| crystal | symmetry | case | method | result |
|---|---|---|---|---|
| In2Al4As5Sb | P3m1 | under biaxial strain of +1% in the (0001) plane | DFT-HSE06 | calculated lowest direct bandgap 1.103 eV; direction-averaged hole mass mh (harmonic mean) 0.257 m_0; strain energy 2.249 meV atom⁻¹; mean in-plane stress (negative in compression) 1.408 GPa |
| CaMgYTaO6 | F-43m | - | DFT-HSE06 | calculated lowest direct bandgap 4.752 eV; direction-averaged hole mass mh (harmonic mean) 1.062 m_0 |
| yttrium aluminum chloride (YAlCl6) | C2 | under biaxial strain of +2% in the (001) plane | B3LYP | calculated lowest direct bandgap 6.133 eV |
| Sc6InGaAl4N12 | Cm | - | DFT-r2SCAN | calculated lowest direct bandgap 2.897 eV |